Simulation summary

ZnCu5Au4 (C2/m), (010)-oriented surface, 7.7 Å film / PET-OMAD-S (machine-learned potential) / γ_surf 1.4 J/m^2
AgAlS2 (silver aluminum sulfide) (P3m1) / DFT-r2SCAN / bulk modulus B 85 GPa